Computed values

vitreous Y₂O₃, reaction Y-O + HBr → Y-Br + H-O of one molecule with one Y-O bond, at one 2.2 Å bond picked as typical, with the attacked Y bonded to 6 O, and the leaving O to 4 Y at angles of 104°, 106° and 134° to the bond by r2SCAN+rVV10 (remark: this method missed its lab check on reaction energies; a learned potential made the glass; other bonds change too; the search is unsure in glasses with a metal; the molecule falls apart with no barrier; the attacked bond doesn't fully break) → energy of the product minus that of the free molecule plus the empty glass 0.03 eV
AlH₃Cl* → AlH₃* + Cl* on Al/Ru-terminated RuAl(110) by RPBE//rev-vdW-DF2 (remark: this method puts whole depositions too far uphill) → ΔE_rxn (species adsorbed separately) -0.09 eV
reaction Al(CH3CH(CH2)CH3)2(Me-amd)* → Al(CH3CH(CH2)CH3)2* + Me-amd* on Al-terminated NiAl(100), Me-amd: N,N'-dimethylacetamidinate by rev-vdW-DF2 (remark: this method puts whole depositions too far uphill) → ΔE_rxn (species adsorbed separately) -0.22 eV
CH₃CH₂CH₃(a) → CH₃CH₂CH₂(a) + H(a) on the Pt(111) facet by rev-vdW-DF2 (remark: not checked against measurements) → ΔE_rxn (species adsorbed separately) -0.12 eV
reaction AlH2(acac)* → AlH(acac)* + H* on Al/Cu-terminated θ-CuAl2(101), acac: acetylacetonate by RPBE//rev-vdW-DF2 (remark: this method puts whole depositions too far uphill) → ΔE_rxn (species adsorbed separately) -0.35 eV
Si(111), with one Cl on each top Si atom, etch step F(g) → F (on the site's own Si), with none of the surface's bonds parted (the first reaction of F• near the Si-Si back bond of (*Si)3SiCl), 1.15 nm² cell by HSE06-D3(BJ)//r2SCAN+rVV10 (remark: not checked against measurements; its electronic state is in doubt) → ΔE from the separated reactants to the product -2.49 eV
reaction Hf(CH3O)(MeCp)2(CH3)* → Hf(CH3O)(MeCp)2* + CH3* on Hf/N-terminated HfN(100) by rev-vdW-DF2 (remark: this method puts whole depositions too far uphill) → ΔE_rxn (species adsorbed separately) -0.16 eV
clean (100) surface of TaC, etch step SF6(g) → 2 F (each on 1 Ta) + SF4 (on 1 Ta), where the SF4 is held only through its F, with no bond from its S to the surface (SF6 breaking its S-F bond), 1.29 nm² cell by rev-vdW-DF2//r2SCAN+rVV10 (remark: not checked against measurements) → ΔE from the separated reactants to the product -5.58 eV
Ru(101̄0) with a terrace Cl coverage of 6.5 nm⁻², etch step *RuOCl + *Cl → RuOCl2(g) (the Ru is an adatom, and takes Cl from the terrace), 0.92 nm² cell by RPBE//r2SCAN+rVV10 (remark: not checked against measurements; its electronic state is in doubt; r2SCAN+rVV10's magnetism here may be an artefact; the open-shell product is less sure) → reaction energy including product desorption 2.71 eV, product desorption energy 2.40 eV, energy cost of releasing the gaseous product from its lowest adsorbed form found 2.84 eV
elementary step MoO₂I* + * → MoOI* + O* on Mo₅Si₃(110) with Si termination by optB88-vdW//rev-vdW-DF2 (remark: this method puts whole depositions too far uphill) → ΔE_rxn (species adsorbed separately) -0.45 eV
amorphous Si₄₀O₇₀ (SiOₓ, x = 1.75), reaction Si-O + HCl → Si-Cl + H-O of one molecule with one Si-O bond, at one 1.64 Å bond picked for a low product, with the attacked Si bonded to 3 O and 1 Si, and the leaving O to 2 Si at an angle of 139° to the bond by r2SCAN on r2SCAN+rVV10 geometries (remark: the same calculation in r2SCAN+rVV10 missed its lab check on reaction energies; the glass is a bond-switching model) → energy of the product minus that of the free molecule plus the empty glass -0.07 eV
reaction H₂* → 2 H* on Al-terminated Ni₂Al₃(101̄1) by optB88-vdW//rev-vdW-DF2 (remark: not checked against measurements) → ΔE_rxn (species adsorbed separately) -0.87 eV
SiH₃SiH₂SiH₂* → SiH₂SiH₂* + SiH₃* on Si/Ti-terminated Ti₅Si₃(0001) by RPBE//rev-vdW-DF2 (remark: not checked against measurements; the program warned about an electronic state; an adsorbate has partly split) → ΔE_rxn (species adsorbed separately) -1.12 eV
vitreous Hf₂Si₂O₅N₂, reaction Si-O + NH3 → Si-NH2 + H-O of one molecule with one Si-O bond, at one 1.6 Å bond picked as typical, with the attacked Si bonded to 2 O and 2 N, and the leaving O to 1 Si and 2 Hf at angles of 94° and 154° to the bond by rev-vdW-DF2 on r2SCAN+rVV10 geometries (remark: the same calculation in r2SCAN+rVV10 missed its lab check on reaction energies; a learned potential made the glass; other bonds change too; the search is unsure in glasses with a metal) → energy of the product minus that of the free molecule plus the empty glass 1.11 eV
bare Ti(0001) surface, reaction ZnEt2 → ZnEt* + Et* (dissociative adsorption), 1.19 nm² cell by rev-vdW-DF2//r2SCAN+rVV10 (remark: not checked against measurements; its electronic state is in doubt; r2SCAN+rVV10's magnetism here may be an artefact) → ΔE_rxn from the separated reactants to the product -3.01 eV, product energy referenced to the separated reactants, at the energetically preferred site found -3.06 eV
otherwise bare InP(110), reaction Ga(CH3)2* → GaCH3* + CH3* (decomposition of an adsorbed fragment; the group's CH3 moves to a surface In atom that is bonded to its site, and its Ga atom bonds to a surface P atom that is two bonds from its site) at two bonded surface atoms (In-CH3 and P-Ga(CH3)2), 1.47 nm² cell by ωB97M-V//r2SCAN+rVV10 (remark: not checked against measurements) → reaction energy (ΔE_rxn) 0.46 eV, reaction energy to the product at the most stable site found 0.31 eV
elementary step SiH₄* → SiH₃* + H* on the Ni/Si-terminated NiSi(111) surface precovered by 1.3 iPr-amd nm⁻², 1.54 nm² cell, iPr-amd: N,N'-diisopropylacetamidinate by r2SCAN+rVV10//rev-vdW-DF2 (remark: not checked against measurements; an adsorbed state may be short-lived) → ΔE_rxn (species adsorbed separately) -1.26 eV
reaction C2H2* → 2 CH* on Si/Ti-terminated C54-TiSi2(131) (axes a < b < c) by rev-vdW-DF2 (remark: not checked against measurements) → ΔE_rxn (species adsorbed separately) -0.04 eV
the reaction SiCl2N(C(CH3)(NCH3))(CH3)* → SiClN(C(CH3)(NCH3))(CH3)* + Cl* on Co/Si-terminated CoSi2(110) by r2SCAN+rVV10//rev-vdW-DF2 (remark: not checked against measurements) → ΔE_rxn (species adsorbed separately) 0.14 eV
fluorinated α-Al₂O₃(11̄02) with surface densities of 8.2 nm⁻² terminal F and 8.2 nm⁻² bridging F, etch step *AlF + HF(g) → *AlF-F + H (on 1 O), where F is shared with Al and Al (HF splitting its H-F bond), at a site with one Al that starts bonded to O at 1.83, O at 1.85, O at 1.88, O at 1.94, O at 2.00 and F at 1.93 Å, 1.22 nm² cell by rev-vdW-DF2//r2SCAN+rVV10 (remark: not checked against measurements; other bonds change too; the surface is metastable, as it has a lower form) → reaction energy ΔEr (product relative to isolated reactants) 0.62 eV
the reaction Zr(N(CH3)2)3(Cp)* + H* → Zr(N(CH3)2)3* + CpH* on Al-terminated D023-ZrAl3(110) by r2SCAN+rVV10//rev-vdW-DF2 (remark: this method puts whole depositions too far uphill) → ΔE_rxn (species adsorbed separately) -0.40 eV
H-covered Si₀.₅Ge₀.₅(100) surface (2×1, 1 H on each dimer atom), etch step F2(g) → F (on a further Ge and a further Si) + F (on the site's own Si), with the surface's Ge-Si parted (the first reaction of F2 near the Si-Ge dimer bond of (*GeH)(*Si)2SiH), at a site with one Si that starts bonded to H at 1.49, Si at 2.35, Si at 2.36 and Ge at 2.46 Å, 1.22 nm² cell by rev-vdW-DF2//r2SCAN+rVV10 (remark: not checked against measurements; one random arrangement of the alloy) → reaction energy ΔEr (product relative to isolated reactants) -5.74 eV
reaction Me-amd* → CH3CNCH3* + CH3N* on Al/Cu-terminated η2-CuAl(001) (axes b < c < a), Me-amd: N,N'-dimethylacetamidinate by optB88-vdW//rev-vdW-DF2 (remark: not checked against measurements) → ΔE_rxn (species adsorbed separately) 0.30 eV
α-quartz SiO₂(0001) surface with 9.7 F atoms/nm², etch step (*O)SiF3 + CHF3(g) → *OCHF2 + SiF4(g) (CHF3 breaking the last Si-O back bond; once the site has reacted with 1 HF), 1.44 nm² cell by HSE06-D3(BJ)//r2SCAN+rVV10 (remark: not checked against measurements) → energy of the separated products relative to the separated reactants 0.15 eV